We ran optB88-vdW on AgCuIn [I4mm, #107] (-4.5% biaxial strain parallel to (100)) and found that its density of states within about 0.2 eV of the Fermi level is 0.301 states/eV per atom, its mean Fermi velocity is 11.30 10⁵ m/s, its energy relative to the unstrained cell is 8.516 meV/atom and its mean in-plane stress, positive in tension is -1.373 GPa.
When LaZn4In [Cmmm, #65] is calculated with PBEsol, the density of states within about 0.2 eV of the Fermi level is 0.339 states/eV per atom, the shear modulus (Hill average) is 42.11 GPa, the Young's modulus (Hill average) is 107.0 GPa, the Drude plasma energy (mean over directions) is 4.335 eV, the resistivity times mean free path, ρλ (mean over directions) is 18.57 10⁻¹⁶ Ω m² and the Poisson's ratio (Hill average) is 0.271.